{"compound": "Rb4Li4TeSe3", "space_group": "I4mm", "method": "HSE06", "density [g/cm³]": 3.609, "mean distance to the nearest neighbour [Å]": 2.948, "lattice constant a [Å]": 6.646, "lattice constant c [Å]": 15.30, "mean distance from Te to its 4 nearest neighbours [Å]": 2.847, "mean distance from Se to its 4 nearest neighbours [Å]": 2.684}
{"compound": "Y2ScInN4", "space_group": "Pmmm", "system": "under 2.5 GPa pressure", "method": "r2SCAN", "volume [Å³/atom]": 13.3}